Formula  System  Theory  Remark  BDE at 0 K [eV]
gas-phase dissociation GeCl2(SMe2) → GeCl(SMe2) + Cl  -  PBE0-D3(BJ)//ωB97X-D3(BJ)  not checked against measurements  3.99
bond scission in a free TiCl3(OAc) molecule to form TiCl3 and OAc  -  PBE0-D3(BJ)//ωB97X-D3(BJ)  not checked against measurements  3.85
removal of one chlorine atom from an isolated WOCl4 molecule to leave WOCl3  -  r²SCAN-D4//ωB97X-D3(BJ)  not checked against measurements  3.15
the gas-phase dissociation Ir(MeCp)(CO) → Ir(MeCp) + CO  -  PBE0-D3(BJ)//ωB97X-D3(BJ)  not checked against measurements; a ground state's spin is unsure  3.18
removal of one hydrogen atom from an isolated GeH2(OH)2 molecule to leave GeH(OH)2  -  PBE0-D3(BJ)//ωB97X-D3(BJ)  not checked against measurements  3.35
the gas-phase dissociation Rh(acac)3 → Rh(acac)2 + acac  acac: acetylacetonato  PBE0-D3(BJ)//ωB97X-D3(BJ)  not checked against measurements  2.85
gas-phase dissociation AlMe(PH3) → AlMe + PH3  -  r²SCAN-D4//ωB97X-D3(BJ)  not checked against measurements  0.15
gas-phase dissociation Ir(thd)(CO) → Ir(thd) + CO  thd: 2,2,6,6-tetramethyl-3,5-heptanedionato  B2GP-PLYP-D3(BJ)//ωB97X-D3(BJ)  not checked against measurements  3.27
gas-phase dissociation AsH(NHMe)2 → AsH(NHMe) + NHMe  -  PBE0-D3(BJ)//ωB97X-D3(BJ)  not checked against measurements  2.47
removal of one oxygen atom from an isolated HfOF2 molecule to leave HfF2  -  PBE0-D3(BJ)//ωB97X-D3(BJ)  not checked against measurements; the spin-orbit correction may lower a closed shell slightly too much  6.86
removal of one bromine atom from an isolated RhBr(CO) molecule to leave Rh(CO)  -  CCSD(T)//ωB97X-D3(BJ)  not checked against measurements  2.76
gas-phase dissociation ZnMe2(py) → ZnMe(py) + CH3  py: pyridine  ωB97M-V//ωB97X-D3(BJ)  not checked against measurements  3.04